DFT results

- tetragonal lithium silver gallium sulfide LiAgGa2S4 in I-4: AM05 computed min. direct gap 2.042 eV
- cubic europium iron hydride Eu2FeH6 in Fm-3m, biaxial ε∥ = -0.5%, (001) plane: MACE-MPA-0 (machine-learned potential) minimum optical phonon frequency ω_min at the Γ point (imaginary modes negative) 114.2 cm-1
- Li2ZnF4 in I4/mmm: r²SCAN volume 11.8 Å3/atom
- tetragonal LuY2Cu intermetallic in P4/mmm: SevenNet-0 (machine-learned potential) volume 26.5 Å3/atom
- Gd4O4SeS in C2/m: HSE E_f -3.23 eV atom⁻¹
- cubic potassium rhodium oxide KRhO2 in Fd-3m: TPSS (remark: doubtful) conduction-band effective mass 1.65 m₀
- orthorhombic AlGa3P2As2 in Pmm2, under 0.5 GPa: AM05 volume 21.4 Å3/atom
- hexagonal MgRhZn intermetallic in P-62m: GGA-PBEsol E_f -0.30 eV atom⁻¹
- monoclinic CuSbTe in C2/c: B3PW91 (remark: doubtful) computed energy band gap 0.64 eV
- orthorhombic W2Ru3Cu3 intermetallic in Amm2: r²SCAN bulk resistivity at room temperature 39.9 uOhm cm
- tetragonal perovskite strontium hafnate, biaxial ε∥ = +2%, (001) plane: rMS-RPBEl strain energy 9.500 meV/atom, mean in-plane normal stress in the tension-positive convention 5.573 GPa
- orthorhombic PdAu2Ga intermetallic in Fmmm: HSE volume 16.3 Å3/atom
- M'-lutetium tantalate in P2/c, biaxial ε∥ = +2.4%, (100) plane: HSE06+BSE (remark: doubtful) electron–hole binding energy of the lowest direct excitonic state 1.024 eV, energy of the first bright exciton 5.107 eV, refractive index at 589 nm including excitonic effects 2.183
- monoclinic Rb2H2S in C2/c: AM05 (remark: doubtful: it includes the strain energy of another functional's geometry) E_f -0.56 eV atom⁻¹
- trigonal LiCsGeF6 in P312: r²SCAN minimum optical phonon frequency ω_min at the Γ point (imaginary modes negative) 50.44 cm-1, one-third of the trace of the high-frequency dielectric tensor 1.932, long-wavelength refractive index n∞ averaged over polarisation directions 1.390, refractive index difference ne − no 0.011
- tetragonal gallium tin bismuth selenide Ga4SnBi2Se in I-42m, constrained to the Ga4SnSb2Se lattice: mTASK computed energy band gap 0.00 eV
- Ti6AgGa in P-6m2: HSE computed energy band gap 0.00 eV
- tetragonal PtNi2Zn intermetallic in I-4m2: PBEsol+SOC computed energy band gap 0.00 eV
- monoclinic hafnium titanium telluride HfTiTe4 in P2/m, under 4.5 GPa: r²SCAN+D3(BJ) (remark: without LO-TO splitting) ω_max(Γ) 271 cm-1
- monoclinic potassium sodium thorium sulfide K2Na2ThS4 in C2/m: HSE computed energy band gap 3.56 eV
- half-Heusler BiCoZr, under uniaxial strain of -2% in the [110] direction: DFT-LDA strain energy 4.067 meV/atom, applied uniaxial stress (σ > 0 for tension) -3.447 GPa
- rhombohedral SiGe3 in R3m, biaxial ε∥ = +1.5%, (0001) plane: r²SCAN50 computed energy band gap 2.77 eV
- triclinic Pt2IBr3 in P1, biaxial ε∥ = -2%, (001) plane: DD-RSH-CAM computed energy band gap 2.87 eV
- monoclinic Rh3Pt6ZnCd2 intermetallic in C2/m: vdW-DF2 E_f -0.17 eV atom⁻¹